Computed values

free-standing (101) slab of tetragonal (P42/nmc) HfO2 with 6 cation layers, indexed with a = 3.6 Å, b = 3.6 Å, c = 5.2 Å, no adsorbates, In-doped in the second cation layer, 2 In on Hf sites and 1 O vacancy per 45 Å² cell
functional: one-shot HSE06 on r²SCAN+rVV10 orbitals and geometries
remark: the same calculation in r2SCAN+rVV10 missed its lab check; the doped film is only metastable; the doped film is only metastable with the dopants in the middle; includes a rearrangement of a face with the dopants in the middle
E_seg(In) vs. slab center, negative means segregation is favored: -0.398 eV per In